MACE-MPA-0 (machine-learned potential) predicts that CTeZn3 (space group No. 47) has a heat of formation of 0.35 eV per atom.
SCAN predicts that Cd2Pt (space group No. 225) (remark: doubtful: it includes the strain energy of another functional's geometry) has a heat of formation of -0.31 eV per atom.